r2SCAN predicts that the complex formed by a N vacancy and a substitutional B impurity at the Si site (VN–BSi) in β-Si₃N₄ [P6₃/m] (charge 0, on the N site with 3 Si at 1.73 Å, atom: N with 1 B at 1.47 Å and 2 Si at 1.76 Å, 1.5 Å from the defect) (remark: the vacancy's electrons may be shared out unevenly) has a Bader charge of N (ground state) of -2.28 e and a change in the Bader charge of N (from the perfect crystal) of 0.03 e.

r2SCAN on r2SCAN+rVV10 geometries gives an N atom (in C10H29N4Ta; bonded to 2 C and Ta) of reacted Ta(NtBu)(NMe2)3 (turned into C10H29N4Ta (with H2 from the slab, on O)) on α-cristobalite SiO₂(101) surface with 4.9 single silanol groups per nm² (0.61 nm⁻² coverage) (remark: other products may be lower) a Bader charge of N (ground state) of -1.25 e, a Bader charge of N (with the core hole, counting its charge) of -1.18 e and an adsorbate's gain of Bader electrons with the core hole (which overstates the charge transfer) of 0.14.

r2SCAN predicts that the complex formed by a N vacancy and a substitutional O impurity at the N site (VN–ON) in wurtzite AlN (charge 0, atom: N with 4 Al at 1.88 to 1.93 Å, 3.0 Å from the defect) has a Bader charge of N (ground state) of -2.40 e and a change in the Bader charge of N (from the perfect crystal) of 0.00 e.

r2SCAN on r2SCAN+rVV10 geometries gives an N atom (bonded to 2 C, and to Hf of the surface) of intact adsorbed pyridine on bare monoclinic HfO2(001) (coverage 0.95 per nm²) (remark: the surface is metastable, as it has a lower form; a bond of the surface opens) a Bader charge of N (ground state) of -1.41 e, a Bader charge of N (with the core hole, counting its charge) of -1.24 e and an adsorbate's gain of Bader electrons with the core hole (which overstates the charge transfer) of 0.20.

r2SCAN gives the complex formed by an interstitial F atom and a substitutional Si impurity at the Ga site (Fᵢ–Si_Ga) in hexagonal GaN (charge 0, atom: N with 1 Si at 1.83 Å, 3 Ga at 1.95 to 2.09 Å and 1 F at 2.30 Å, 1.8 Å from the defect) a Bader charge of N (ground state) of -1.82 e and a change in the Bader charge of N (from the perfect crystal) of -0.21 e.

r2SCAN on r2SCAN+rVV10 geometries predicts that an N atom (in NH2; bonded to 2 H, and to 2 Ir of the surface) of the adsorbed product of the step NH3 → NH2* + H* (NH3 dissociates at a bond to H) on bare Ir(111) surface (0.98 nm⁻² coverage) (remark: the product may have lower forms) has a Bader charge of N (ground state) of -1.11 e, a Bader charge of N (with the core hole, counting its charge) of -1.20 e and an adsorbate's gain of Bader electrons with the core hole (which overstates the charge transfer) of 0.68.

r2SCAN on r2SCAN+rVV10 geometries predicts that an N atom (in NH4, which has no bond to the surface; bonded to 4 H; donating 3 H bonds to O) of reacted NH3 (turned into NH4 (with H from the slab, with no bond to the surface)) on surface-hydroxylated anatase TiO₂(001) (4.7 OH_t/nm²) (0.78 nm⁻² coverage) (remark: the real surface's full reconstruction is left out; other products may be lower) has a Bader charge of N (ground state) of -1.30 e, a Bader charge of N (with the core hole, counting its charge) of -1.35 e and an adsorbate's gain of Bader electrons with the core hole (which overstates the charge transfer) of 0.21.

r2SCAN on r2SCAN+rVV10 geometries gives an N atom (in NH2; bonded to 2 H, and to 2 Mo of the surface; one of 2 alike) of the adsorbed product of the step N2H4 → NH2* + NH2* (N2H4 dissociates at its N-N bond) on bare Mo(110) surface (0.89 nm⁻² coverage) (remark: the product may have lower forms) a Bader charge of N (ground state) of -1.35 e, a Bader charge of N (with the core hole, counting its charge) of -1.31 e and an adsorbate's gain of Bader electrons with the core hole (which overstates the charge transfer) of 0.54.

r2SCAN gives an N atom (bonded to 6 Ti at 2.14 to 2.19 Å; 3.5 Å into the electrode from the electrode's outer plane that the polarization points towards) in a stack of orthorhombic Hf₀.₅Zr₀.₅O₂ sandwiched between two TiN(111) electrodes with 5.6 extra O/nm² (remark: one small model of the interface; the oxide has a head-to-head domain wall) a Bader charge of N (ground state) of -1.81 e.